{"compound": "rhombohedral FeLa", "space_group": "#166", "method": "r2SCAN+rVV10", "spectral reflectance R(λ) at 450 nm [%]": 56, "spectral reflectance R(λ) at 550 nm [%]": 58, "spectral reflectance R(λ) at 633 nm [%]": 57, "spectral reflectance R(λ) at 650 nm [%]": 58}
{"compound": "tetragonal Zn3Ni2", "space_group": "#123", "method": "r2SCAN", "spectral reflectance R(λ) at 450 nm [%]": 46, "spectral reflectance R(λ) at 550 nm [%]": 60, "spectral reflectance R(λ) at 633 nm [%]": 63, "spectral reflectance R(λ) at 650 nm [%]": 64}
{"compound": "cubic CrMo3", "space_group": "#225", "method": "r2SCAN", "spectral reflectance R(λ) at 450 nm [%]": 61, "spectral reflectance R(λ) at 550 nm [%]": 60, "spectral reflectance R(λ) at 633 nm [%]": 60, "spectral reflectance R(λ) at 650 nm [%]": 60}
{"compound": "orthorhombic Sn2In3Ni5", "space_group": "#63", "method": "r2SCAN", "spectral reflectance R(λ) at 450 nm [%]": 43, "spectral reflectance R(λ) at 550 nm [%]": 44, "spectral reflectance R(λ) at 633 nm [%]": 48, "spectral reflectance R(λ) at 650 nm [%]": 48}
{"compound": "Y3Au7Al4", "space_group": "C2/m", "method": "r2SCAN", "spectral reflectance R(λ) at 450 nm [%]": 54, "spectral reflectance R(λ) at 550 nm [%]": 58, "spectral reflectance R(λ) at 633 nm [%]": 61, "spectral reflectance R(λ) at 650 nm [%]": 61}
{"compound": "ZrIrAs", "space_group": "Imm2", "method": "r2SCAN", "spectral reflectance R(λ) at 450 nm [%]": 49, "spectral reflectance R(λ) at 550 nm [%]": 45, "spectral reflectance R(λ) at 633 nm [%]": 48, "spectral reflectance R(λ) at 650 nm [%]": 49}
{"compound": "tetragonal Sn3AlPt12", "space_group": "#123", "method": "r2SCAN", "spectral reflectance R(λ) at 450 nm [%]": 61, "spectral reflectance R(λ) at 550 nm [%]": 62, "spectral reflectance R(λ) at 633 nm [%]": 62, "spectral reflectance R(λ) at 650 nm [%]": 61}
{"compound": "orthorhombic ordered Hf0.5Ti0.5", "space_group": "#63", "method": "r2SCAN", "spectral reflectance R(λ) at 450 nm [%]": 55, "spectral reflectance R(λ) at 550 nm [%]": 58, "spectral reflectance R(λ) at 633 nm [%]": 61, "spectral reflectance R(λ) at 650 nm [%]": 61}
{"compound": "tetragonal Pd2HfSi2", "space_group": "#139", "method": "r2SCAN", "spectral reflectance R(λ) at 450 nm [%]": 41, "spectral reflectance R(λ) at 550 nm [%]": 50, "spectral reflectance R(λ) at 633 nm [%]": 49, "spectral reflectance R(λ) at 650 nm [%]": 49}
{"compound": "Y3Mg3Ag2Al", "space_group": "P-62m", "method": "r2SCAN", "spectral reflectance R(λ) at 450 nm [%]": 60, "spectral reflectance R(λ) at 550 nm [%]": 63, "spectral reflectance R(λ) at 633 nm [%]": 64, "spectral reflectance R(λ) at 650 nm [%]": 64}
{"compound": "tetragonal Pd6LaTe2", "space_group": "#107", "method": "r2SCAN", "spectral reflectance R(λ) at 450 nm [%]": 45, "spectral reflectance R(λ) at 550 nm [%]": 46, "spectral reflectance R(λ) at 633 nm [%]": 51, "spectral reflectance R(λ) at 650 nm [%]": 52}
{"compound": "hexagonal Zr5Sc", "space_group": "#189", "method": "r2SCAN", "spectral reflectance R(λ) at 450 nm [%]": 60, "spectral reflectance R(λ) at 550 nm [%]": 63, "spectral reflectance R(λ) at 633 nm [%]": 61, "spectral reflectance R(λ) at 650 nm [%]": 61}
{"compound": "monoclinic PtPdLa2", "space_group": "#11", "method": "r2SCAN", "spectral reflectance R(λ) at 450 nm [%]": 43, "spectral reflectance R(λ) at 550 nm [%]": 44, "spectral reflectance R(λ) at 633 nm [%]": 48, "spectral reflectance R(λ) at 650 nm [%]": 49}
{"compound": "RhPt2Cu8", "space_group": "C2/m", "method": "r2SCAN", "spectral reflectance R(λ) at 450 nm [%]": 57, "spectral reflectance R(λ) at 550 nm [%]": 63, "spectral reflectance R(λ) at 633 nm [%]": 67, "spectral reflectance R(λ) at 650 nm [%]": 67}
{"compound": "orthorhombic Zn6TiMg5", "space_group": "#65", "method": "r2SCAN", "spectral reflectance R(λ) at 450 nm [%]": 68, "spectral reflectance R(λ) at 550 nm [%]": 66, "spectral reflectance R(λ) at 633 nm [%]": 67, "spectral reflectance R(λ) at 650 nm [%]": 67}
{"compound": "VNi2Pt", "space_group": "I-4m2", "method": "r2SCAN", "spectral reflectance R(λ) at 450 nm [%]": 71, "spectral reflectance R(λ) at 550 nm [%]": 70, "spectral reflectance R(λ) at 633 nm [%]": 64, "spectral reflectance R(λ) at 650 nm [%]": 64}